Calculated properties

When BiLi$_{7}$S$_{2}$ [P4$_{1}$2$_{1}$2, #92] is calculated with r2SCAN+rVV10, the enthalpy of formation is -1.12 eV atom⁻¹. When the Co$_{3}$MnWTiGe$_{3}$ (010) surface [Pmn2$_{1}$, #31] is calculated with RPBE, the RPBE adsorption energy of N is -0.01 eV. When Co7OsPt24 [Pm-3m] is calculated with r2SCAN meta-GGA, the G is 96 GPa and the E is 255 GPa. When AlLiCs$_{2}$As$_{2}$ [P$\bar{4}$m2, #115] is calculated with HSE06 hybrid DFT, the theoretical smallest valence-to-conduction band separation at the same k-point is 1.14 eV and the theoretical band gap including spin-orbit coupling is 1.02 eV. We ran r2SCAN meta-GGA on HfTi4N4 [I4/m] and found that its enthalpy of formation is -1.76 eV atom⁻¹. We ran r2SCAN+rVV10 on W$_{2}$SiS$_{6}$ [P2, #3] and found that its ρ is 4.76 g cm⁻³, its energy above the lowest-energy combination of other phases is 29 meV/atom and its cohesive energy (E$_{coh}$) is 5.29 eV atom⁻¹. We ran r2SCAN meta-GGA on CuKCO$_{3}$ [C2/m, #12] and found that its bulk modulus is 34 GPa. We ran r2SCAN meta-GGA on Pt$_{2}$Si$_{3}$ [P6$_{3}$/mmc, #194] and found that its mean atomic volume is 15.9 A^3/atom. We ran r2SCAN meta-GGA on the V$_{2}$Cr$_{2}$K$_{3}$F$_{13}$ (001) surface [I4/mmm, #139] and found that its surface formation energy is 0.21 J/m^2. When Nb$_{2}$KCS$_{2}$ [P$\bar{3}$m1, #164] is calculated with r2SCAN meta-GGA, the magnetization M is 0.00 μB/atom. We ran HSE06 hybrid DFT on CdCuLiSiSe$_{4}$ [I$\bar{4}$, #82] and found that its theoretical smallest valence-to-conduction band separation at the same k-point is 2.15 eV and its theoretical band gap including spin-orbit coupling is 2.07 eV. We ran r2SCAN meta-GGA on Cs$_{2}$Rb$_{2}$B$_{2}$F$_{8}$Te [R$\bar{3}$m, #166] and found that its enthalpy of formation is -2.80 eV atom⁻¹.